First-principles data

r²SCAN run on TaInSr2O6 (space group No. 12) finished: mean Bader basin volume (Sr) = 16.3 Å³, mean Bader basin volume (In) = 11.0 Å³, mean Bader basin volume (Ta) = 8.8 Å³, mean Bader basin volume (O) = 13.7 Å³
r²SCAN run on Y3SiN (space group No. 63) finished: mean Bader basin volume (Y) = 17.4 Å³, mean Bader basin volume (Si) = 34.7 Å³, mean Bader basin volume (N) = 16.7 Å³
r²SCAN run on ErCl3O12 (space group No. 176) finished: mean Bader basin volume (Er) = 12.1 Å³, mean Bader basin volume (Cl) = 5.1 Å³, mean Bader basin volume (O) = 14.4 Å³
r²SCAN run on Zn6ScY (space group No. 123) finished: mean Bader basin volume (Y) = 15.1 Å³, mean Bader basin volume (Sc) = 11.4 Å³, mean Bader basin volume (Zn) = 17.8 Å³
r²SCAN run on Sn2Mg4La (space group No. 136) finished: mean Bader basin volume (La) = 26.9 Å³, mean Bader basin volume (Mg) = 10.1 Å³, mean Bader basin volume (Sn) = 52.1 Å³
r²SCAN run on Ca5MgIn4 (space group P4/mmm) finished: mean Bader basin volume (Ca) = 16.1 Å³, mean Bader basin volume (Mg) = 38.7 Å³, mean Bader basin volume (In) = 42.3 Å³
r²SCAN run on Ag2AsO4 (space group No. 70) finished: mean Bader basin volume (Ag) = 17.0 Å³, mean Bader basin volume (As) = 7.9 Å³, mean Bader basin volume (O) = 13.2 Å³
r²SCAN run on CrPd9Te2 (space group P4/mmm) finished: mean Bader basin volume (Cr) = 11.2 Å³, mean Bader basin volume (Pd) = 16.0 Å³, mean Bader basin volume (Te) = 18.8 Å³
r²SCAN run on Cu3Mg2Ge (space group No. 194) finished: mean Bader basin volume (Mg) = 6.0 Å³, mean Bader basin volume (Cu) = 17.6 Å³, mean Bader basin volume (Ge) = 22.1 Å³
r2SCAN+rVV10 run on NH4CsI2 (space group No. 141) finished: mean Bader basin volume (Cs) = 41.4 Å³, mean Bader basin volume (N) = 16.5 Å³, mean Bader basin volume (H) = 3.8 Å³, mean Bader basin volume (I) = 63.2 Å³
r²SCAN run on Dy4RhCd (space group F-43m) finished: mean Bader basin volume (Dy) = 22.7 Å³, mean Bader basin volume (Rh) = 31.2 Å³, mean Bader basin volume (Cd) = 31.9 Å³
r²SCAN run on Pd3Ba2As3 (space group No. 71) finished: mean Bader basin volume (Ba) = 25.1 Å³, mean Bader basin volume (Pd) = 21.3 Å³, mean Bader basin volume (As) = 22.8 Å³
r2SCAN+U run on RuNiBa2O6 (space group No. 194) finished: mean Bader basin volume (Ba) = 21.3 Å³, mean Bader basin volume (Ni) = 8.2 Å³, mean Bader basin volume (Ru) = 9.6 Å³, mean Bader basin volume (O) = 12.1 Å³
r²SCAN run on ScMn3B2 (space group P6/mmm) finished: mean Bader basin volume (Sc) = 10.9 Å³, mean Bader basin volume (Mn) = 12.1 Å³, mean Bader basin volume (B) = 10.6 Å³
r2SCAN+rVV10 run on Ag(NH3)Br (space group P21/m) finished: mean Bader basin volume (Ag) = 21.1 Å³, mean Bader basin volume (N) = 15.1 Å³, mean Bader basin volume (H) = 3.6 Å³, mean Bader basin volume (Br) = 33.2 Å³
r²SCAN run on CuRh4Ni5 (space group No. 12) finished: mean Bader basin volume (Ni) = 10.6 Å³, mean Bader basin volume (Rh) = 14.5 Å³, mean Bader basin volume (Cu) = 10.6 Å³